Calculated properties

1. triclinic Al₂CaB₂₈ (space group P1): r2SCAN band gap pressure coefficient -1.4 meV/GPa, computed band-gap deformation potential dE_g/d ln V 0.26 eV, K 192 GPa
2. hexagonal FeNiLa₃S₇ (space group P6₃): r2SCAN average electron effective mass 13.00 mₑ
3. triclinic VSc₂ZnO₆ (space group P1): r²SCAN+U site-averaged V spin moment (incl. induced contributions) 1 μ_B
4. triclinic C₉H₁₂ClN₃O₃Zn (space group P1̄): r²SCAN+rVV10 energy above the ground-state hull 196 meV atom⁻¹, cohesive energy 4.62 eV per atom, crystallographic density Dx 1.79 g/cm^3
5. hexagonal Au₂PtMg₃Sc₃ (space group P6̄2m): r2SCAN plasma frequency 3.51 eV, rms electron group velocity at EF 3.56 ×10⁵ m/s, figure of merit ρ0λ 15.5 ×10⁻¹⁶ Ω m², ħω_p,min 2.52 eV, maximum Drude plasma frequency 4.93 eV, best-axis ρλ 8.20 ×10⁻¹⁶ Ω m²
6. orthorhombic Y₃AsSe₂ (space group Immm): r2SCAN B0 82 GPa
7. triclinic Ti₃Bi₆TeO₁₈ (space group P1): r2SCAN hole effective mass along a direction 18° from [11̄0] 3.6 mₑ, hole effective mass along a direction 18° from [110] 6.1 mₑ, m* of holes at 3° from the normal to (001) 30 mₑ
8. NaNpO3 (space group Cc): r²SCAN+U total magnetic moment per atom 0.40 μB/atom
9. tetragonal GaZn₂Rh₄V (space group P4/mmm): r2SCAN distance between the nearest rhodium and zinc atoms 2.58 angstrom, distance between the nearest vanadium and rhodium atoms 2.58 angstrom, distance between the nearest rhodium and gallium atoms 2.59 angstrom
10. triclinic V₂Lu₂O₇ (space group P1): r²SCAN+U average electron effective mass 7.70 mₑ
11. orthorhombic TiCa₅N₄F₂ (space group Amm2): r²SCAN shifted to the HSE06 gap threshold energy for direct absorption of 1 per micrometer 3.32 eV, computed blueshift of the absorption onset from the bandgap 0.46 eV, threshold energy for direct absorption of 10 per micrometer 3.97 eV, direct contribution to the absorption coefficient at 589 nm 0.00 per μm, theoretical maximum power conversion efficiency of a 0.5 μm thick solar cell from direct absorption 2.2 %
12. FeTi2O5 (space group C2/c): r²SCAN+U shifted to the HSE06 gap long-wavelength limit of the optical refractive index n∞ 2.39, optical dielectric constant 5.70, index of refraction at 589 nm 2.82, Δn (long-wavelength limit) 0.061, birefringence (λ = 589 nm) 0.385, threshold energy for direct absorption of 1 per micrometer 2.04 eV
13. Sc2RuPt (space group P4/mmm): r2SCAN density of states at the Fermi level 0.27 per eV per atom
14. hexagonal AlCuIrMg₃Y₃ (space group P6̄): r2SCAN N(EF) including spin-orbit coupling 0.74 per eV per atom, cohesive energy with SOC 3.90 eV per atom
15. hexagonal Sr₃Na₃Sb₂P (space group P6̄2m): r²SCAN+rVV10 density-of-states mass of conduction electrons 0.53 mₑ, effective density of states for electrons at T = 300 K 9.8e+18 cm^-3, energy separation to the next conduction band 0.14 eV, valence-band hole effective mass 0.38 mₑ, valence-band density-of-states effective mass 0.72 mₑ, 300 K effective density of valence-band states NV 1.5e+19 cm^-3
16. tetragonal Ir₁₂Co₃Cr (space group P4/mmm): r2SCAN unsigned on-site spin magnetic moment (Cr, w/ SOC) 2.28 μ_B, unsigned on-site spin magnetic moment (Co, w/ SOC) 1.91 μ_B, net spin magnetic moment including spin–orbit interaction 1.36 μB per formula unit
17. tetragonal Pt₂RhMg (space group P4/mmm): r2SCAN 450 nm reflectance 65 %, 550 nm reflectance 71 %, 633 nm reflectance 76 %, 650 nm reflectance 77 %
18. monoclinic Tb₃NdS₆ (space group P2₁/m): r²SCAN shifted to the HSE06 gap principal refractive index at 589 nm (4° from a) 2.66, RI at 589 nm (along b) 2.69, principal refractive index at 589 nm (axis nearly normal to the ab plane) 2.70
19. tetragonal USrNa₂F₈ (space group I4̄m2): r²SCAN+U shifted to the HSE06 gap long-wavelength limit of the optical refractive index n∞ 1.48, optical dielectric constant 2.20, index of refraction at 589 nm 1.49, Δn (long-wavelength limit) 0.013, birefringence (λ = 589 nm) 0.015, Abbe number (νd) 76
20. rhombohedral RhThH₆ (space group R3̄m): r2SCAN interband contribution to ε2 at 0.5 eV 5.5, interband contribution to ε2 at 0.75 eV 15, interband contribution to ε2 at 1 eV 12, interband contribution to ε2 at 1.25 eV 4.3, interband contribution to ε2 at 1.5 eV 2.7, interband contribution to ε2 at 2 eV 2.8
21. monoclinic NiCeTlSe₃ (space group P2₁/m): r²SCAN+rVV10 Tl 6s contribution to N(EF) in states per eV per Tl atom 0.004, Tl 6p contribution to N(EF) in states per eV per Tl atom 0.010, Ce 5d contribution to N(EF) in states per eV per Ce atom 0.030, Ce 4f contribution to N(EF) in states per eV per Ce atom 3.77, Ni 3d contribution to N(EF) in states per eV per Ni atom 0.38, Se 4p contribution to N(EF) in states per eV per Se atom 0.053
22. Cd3O2Cl2 (space group P21/c): r2SCAN 44 component of the elastic stiffness tensor in Voigt notation 26.2 GPa, 55 component of the elastic stiffness tensor in Voigt notation 16.8 GPa, 66 component of the elastic stiffness tensor in Voigt notation 25.7 GPa, 15 component of the elastic stiffness tensor in Voigt notation 1.6 GPa, 25 component of the elastic stiffness tensor in Voigt notation -3.8 GPa, 35 component of the elastic stiffness tensor in Voigt notation 2.7 GPa
23. CuI (space group P4/nmm): r²SCAN+rVV10 average electron effective mass 0.24 mₑ; vs experimental value: CuI (γ, zincblende, F-43m): electron mass 0.3 m_e
24. Zn2InGa (space group Cmcm): r2SCAN volume 18.5 Å³ per atom
25. orthorhombic Sc₂CO (space group Pmmn): r2SCAN shear modulus 132 GPa, Young's modulus E 315 GPa, Poisson's ratio ν 0.20, crystallographic density Dx 4.09 g/cm^3, K 173 GPa, Ranganathan–Ostoja-Starzewski anisotropy index 0.09
26. tetragonal InNi₄Ti₅ (space group P4/m): r2SCAN B0 154 GPa
27. monoclinic Th₂BO₈P (space group P2₁/c): r2SCAN number of electrons in occupied 3p states per P atom 1.0, VBM-referenced center of mass of the occupied P 3p partial DOS -5.33 eV, number of electrons in occupied 2p states per O atom 4.8, VBM-referenced center of mass of the occupied O 2p partial DOS -2.62 eV
28. SrPd3Au9 (space group C2/m): r2SCAN number of electrons in occupied 4d states per Pd atom 9.4, Pd 4d-band center vs. EF (occupied states) -2.39 eV, number of electrons in occupied 5d states per Au atom 9.8, Au 5d-band center vs. EF (occupied states) -4.02 eV
29. tetragonal Zn₂Cu₄VTi (space group P4/mmm): r²SCAN + SOC μ_orb of V (spins ∥ c) -0.021 μ_B, m_orb(V) for M ∥ b -0.020 μ_B
30. orthorhombic NiSi₂P₃ (space group Imm2): r2SCAN optical absorption per unit volume of a small spherical particle in water between 400 and 700 nm 6.5 μm²/μm³, optical absorption per unit volume of a small spherical particle in water between 700 and 1350 nm 6.3 μm²/μm³
31. tetragonal BiRhSr₂N (space group P4/mmm): r²SCAN+rVV10 worst-axis ρ0λ 32.4 ×10⁻¹⁶ Ω m²
32. PuICl (space group P3m1): r²SCAN+rVV10 enthalpy of formation -1.78 eV per atom